{"compound": "H interstitial near the nitrided SiO2/4H-SiC interface on the polar faces", "system": "nitrided SiO2/4H-SiC(000-1) interface 2 (C face), 0.3 Å into the a-SiO2, bound to 1 N in the +1 charge state and 1 C in the -1 state", "method": "TASK", "remark": "one site in one model; shallow levels aren't counted; includes a wider rearrangement of the stack; its rebonding leaves an atom further out short of a bond", "q(EF = E_VBM), 4H-SiC [e]": 1, "stable defect charge in the n-type limit (EF = E_CBM) of 4H-SiC [e]": -1}